{"formula": "dissociation of adsorbed CH3CH2OH into adsorbed CH2CH2OH and H on O-precovered Ru(0001) (9.8 O atoms per nm²)", "case": "in-plane cell area 1.02 nm²", "xc": "rev-vdW-DF2", "remark": "not checked against measurements", "reaction energy (each species adsorbed separately) [eV]": 0.64}
{"formula": "a-InGaZnO (In:Ga:Zn = 10:1:1)", "case": "O atom (bonded to 1 In, 1 Ga and 1 Zn at 1.80 to 2.12 Å), pristine, quenched model 6", "xc": "DFT-r2SCAN", "remark": "such values missed their lab check; a learned potential made the glass", "quadrupole coupling C_Q of ¹⁷O [MHz]": 5.36, "field-gradient asymmetry η": 0.86}
{"formula": "HfO2:Lu (Pca2₁, 6.25% cation-site substitution, 1.56% of O sites vacant for charge balance)", "case": "(001) film, in-plane biaxial strain +2%, a single quasi-random Hf30Lu2O63 configuration", "xc": "DFT-r2SCAN", "remark": "not checked against measurements", "mean static permittivity (at fixed strain)": 24.1, "static permittivity normal to the film (at fixed strain)": 24.8, "mean optical permittivity": 4.63, "static permittivity along the long axis a (at fixed strain)": 20.2, "static permittivity along b (at fixed strain)": 27.2, "static permittivity along the polar axis c (at fixed strain)": 24.8}
{"formula": "5-layer stack of H-MoTe2 in AbA BcB CaC BcB CaC stacking", "case": "sites labeled bottom to top, uppercase for anions and lowercase for cations", "xc": "DFT (LDA)", "remark": "not checked against measurements", "valence band maximum relative to the vacuum above [eV]": -5.036, "conduction band minimum relative to the vacuum above [eV]": -4.271}
{"formula": "the product complex of the gas-phase protolysis Nb(N(CH3)2)5 + H2O2 → Nb(N(CH3)2)4(OOH) + HN(CH3)2", "case": "singlet", "xc": "ωB97M-V//ωB97X-D3(BJ)", "remark": "not checked against measurements", "enthalpy at 298 K relative to the separated reactants [kJ/mol]": -127.0}
{"formula": "rearranged form of amorphous SiO2 with F", "case": "one impact of a neutral 25 eV H atom, incident along the normal, on a line that passes 0.56 Å from F 1.4 Å below the top and 0.92 Å from Si 2.3 Å below the top, slab at 0 K, depths below the host's highest atom, negative above it", "xc": "r²SCAN molecular dynamics", "remark": "one trajectory, not a mean; a learned potential made the glass", "depth of the projectile (at 68.4 fs) [Å]": -1.45}
{"formula": "monoclinic zirconium oxide", "case": "oxygen-site carbon neighboring oxygen-site chlorine, charge-state-specific ground-state geometry", "xc": "DFT-HSE06", "remark": "not checked against measurements", "relaxation volume (charge -2, Fermi level at the valence band top) [Å³]": 11.3, "relaxation volume (charge -2, Fermi level at the conduction band bottom) [Å³]": 12.5}
{"formula": "amorphous Ga-Zn oxide (Ga:Zn = 1:5)", "case": "O atom (bonded to 1 Ga and 3 Zn; 3.14 Å from the defect) at an O vacancy holding one H (charge -1; as H on metal; the missing O was bonded to 4 Zn; nearest metals Zn at 1.9 Å, Zn at 2.0 Å, Zn at 2.1 Å, Zn at 2.2 Å and Zn at 3.4 Å)", "xc": "LAK on r²SCAN geometries", "remark": "such values missed their lab check; a learned potential made the glass; it may ionize in a larger cell; metals trap two of the electrons, and in HSE06 such forms are almost never as stable as charge +1", "quadrupole coupling C_Q of ¹⁷O [MHz]": 2.14}
{"formula": "a-InGaZnO (In:Ga:Zn = 5:1:6)", "case": "nearest metal to an H on metal at an O vacancy holding two H (charge 0)", "xc": "HSE06 ΔSCF on r²SCAN geometries", "remark": "not checked against measurements; a learned potential made the glass; most sites include a lasting rearrangement of the glass", "core-level In 3d binding-energy shift (relative to its element's mean in the defect-free film, mean over 4 sites where that is In) [eV]": -0.01, "core-level In 3d binding-energy shift (relative to its element's mean in the defect-free film, lowest of 4 sites where that is In) [eV]": -0.19, "core-level In 3d binding-energy shift (relative to its element's mean in the defect-free film, highest of 4 sites where that is In) [eV]": 0.13, "scatter (1σ) of the core-level In 3d binding-energy shift (over 4 sites where that is In) [eV]": 0.14}
{"formula": "amorphous In-Ga oxide (In:Ga = 2:1)", "case": "O atom (neighbours Ga at 1.93 Å (which has 5 O), In at 2.11 Å (6 O), In at 2.18 Å (5 O); 1.87 Å from the defect) at an O vacancy (charge +2; the missing O was bonded to 3 In and 1 Ga; nearest metals Ga at 2.1 Å, In at 2.2 Å, In at 2.6 Å, In at 2.6 Å and Ga at 3.3 Å)", "xc": "r²SCAN with a full core hole", "remark": "such values missed their lab check; a learned potential made the glass", "shift of the onset of the O K-edge absorption (relative to the same atom without the defect) [eV]": -0.14, "shift of the centroid of the O K-edge absorption (relative to the same atom without the defect) [eV]": 0.03}
{"formula": "2H-phase MoTe2 (P63/mmc) with 12.5% substitution of Re for Mo (dopant density 1.6×10²¹ cm⁻³)", "case": "layered bulk, q = 0 dopants in a periodic supercell, cell fixed at the host r2SCAN+rVV10 lattice, dopant site mm2, spin-orbit coupling not included", "xc": "LAK on r²SCAN+rVV10 geometries", "remark": "not checked against measurements; another form is close in energy, and other methods may prefer it; one dopant per cell can't show mixed charge states", "number of free carriers per dopant in the host's bands": 0.00}
{"formula": "rutile germanium oxide", "case": "germanium-site palladium, charge -1, spin 1/2, about C2h symmetry, nucleus: Ge with 6 O at 1.87 to 1.92 Å, 3.42 Å from the atom with the most spin, mean of 2 alike", "xc": "DD-PBE0 on HSE06 geometries", "quadrupole coupling eQVzz/h of ⁷³Ge [MHz]": 13.4, "net spin on the atom (in its Voronoi cell) [electrons]": 0.001}
{"formula": "Ni_i in a-Si:H ([H] = 10 at.%)", "case": "mean over the most stable site of each cell", "xc": "HSE06 on r²SCAN geometries", "remark": "not checked against measurements; a learned potential made the glass; an electronic state is unsure", "transition level above valence band (0/-1) [eV]": 1.41}
{"formula": "amorphous In-Ga-Zn oxide (In:Ga:Zn = 3:1:1)", "case": "O atom (bonded to 3 In and 1 Zn; 3.00 Å from the defect) at an O vacancy (charge +2; the missing O was bonded to 3 In and 1 Zn; nearest metals In at 2.2 Å, In at 2.4 Å, Zn at 2.7 Å, In at 2.7 Å and Zn at 2.9 Å)", "xc": "LAK on r²SCAN geometries", "remark": "such values missed their lab check; a learned potential made the glass", "quadrupole coupling C_Q of ¹⁷O [MHz]": 2.79}
{"formula": "sphalerite-type cadmium(II) telluride", "case": "cadmium-site calcium", "xc": "DFT-HSE06", "only stable charge [e]": 0.00}
{"formula": "SiH4 adsorbed on the Ni/Si-terminated (111) surface of NiSi precovered with 1.3 iPr-amd per nm²", "case": "1.54 nm² cell, iPr-amd: N,N'-diisopropylacetamidinate", "xc": "rev-vdW-DF2", "remark": "an adsorbed state may be short-lived", "longest Si-H bond length within the adsorbate [Å]": 1.50}
{"formula": "zinc-blende GaAs", "sg": "F-43m", "case": "Mo on Ga's site, charge -1, atom: Ga with 4 As at 2.45 to 2.46 Å, 4.0 Å from the defect", "xc": "PBEsol ΔSCF on r²SCAN geometries", "remark": "such values missed their lab check, which had only other elements; one k-point can split like atoms by about 0.3 eV", "core-level Ga 2p binding-energy shift (relative to the perfect crystal) [eV]": -0.40}
{"formula": "YSi", "sg": "Cmcm", "case": "interstitial C next to a vacancy of Y, in a hole beside the vacant site", "xc": "RPBE", "remark": "not checked against measurements; probably only metastable against splitting into two defects", "formation energy relative to that of C's most stable site (extreme Y-rich limit, where a native defect costs no energy) [eV]": 5.04, "formation energy relative to that of C's most stable site (extreme Si-rich limit, where a native defect costs no energy) [eV]": 1.04, "formation energy relative to that of C's most stable site (chemical potentials midway between their two extremes) [eV]": 2.65}
{"formula": "TiN(001)/a-Al2O3/TiN(001) stack with 5.2 extra O atoms per nm²", "case": "added O atom (bonded to 1 Al at 1.70 Å and 1 Ti at 1.75 Å with an angle of 119°; 1.7 Å into the amorphous Al2O3 from the electrode's outer plane) at interstitial O (1.7 Å into the amorphous Al2O3 from the electrode's outer plane) in a stack", "xc": "r²SCAN ΔSCF", "remark": "atoms' shifts narrowly missed their lab check; one small model of the interface; the stack has a lower, rebuilt form; includes a wider rearrangement of the stack; atoms move off their sites; the oxide's binding energies are probably too high", "core-level O 1s binding energy (from the Fermi level, calibrated to one measured line) [eV]": 529.68}
{"formula": "reaction Co(CH2CHCH2)(CO)3(g) + 2 SiH3N(CH3)2(g) → CoSi2(s) + CH3CHCH2(g) + 2 CH3NCH2(g) + 3 CO(g) + 7/2 H2(g)", "xc": "ωB97M-V with measured sublimation enthalpies and rev-vdW-DF2's formation energy of the solid", "remark": "this method missed its lab check", "reaction enthalpy at 298 K [eV]": 0.70}
{"formula": "phenol adsorbed on Si(111), with one H on each top Si atom", "case": "coverage 0.87 × 10¹⁴ cm⁻², molecular state", "xc": "r²SCAN+rVV10", "deformation energy of the surface [eV]": 0.01, "deformation energy of the adsorbate [eV]": 0.00, "interaction energy of the deformed adsorbate and surface [eV]": -0.38, "nonlocal dispersion term of the adsorption energy [eV]": -0.26}
{"formula": "a-In-Ga-O (cation ratio In:Ga = 1:2)", "case": "O atom (neighbours Ga at 1.86 Å (which has 4 O), Ga at 1.86 Å (4 O), In at 2.19 Å (5 O); 3.72 Å from the defect) at an O vacancy (charge 0; the missing O was bonded to 1 In and 2 Ga; nearest metals Ga at 1.6 Å, In at 1.7 Å, Ga at 1.9 Å, Ga at 3.0 Å and Ga at 3.4 Å)", "xc": "HSE06 on r²SCAN geometries", "remark": "such values missed their lab check; a learned potential made the glass", "quadrupole coupling C_Q of ¹⁷O [MHz]": 5.13, "field-gradient asymmetry η": 0.58}
{"formula": "outward diffusion of B at the Al-terminated Al3Ti(110) surface", "case": "1.4 B atoms/nm², from its most stable site 2.15 to 5 Å deep to that up to 2.15 Å deep", "xc": "r²SCAN+rVV10 on rescaled rev-vdW-DF2 geometries", "remark": "not checked against measurements", "overall barrier (without zero-point energy) [eV]": 1.33}
{"formula": "Ag(111)/Pca2_1-HfO2(111)/Ag(111) junction in short circuit", "case": "single-domain film of 6 cation layers, sharp interfaces, fcc Ag electrodes strained to the film lattice, P relative to cubic fluorite", "xc": "HSE06 band edges on the r²SCAN+rVV10 line-up", "remark": "this method missed its lab check; the electrode is strained by up to 7.0%; an electrode reconstructed", "electron barrier (interface that the polarization points away from) [eV]": 2.32, "electron barrier (interface that the polarization points toward) [eV]": 1.74, "hole barrier (interface that the polarization points away from) [eV]": 3.78, "hole barrier (interface that the polarization points toward) [eV]": 4.36}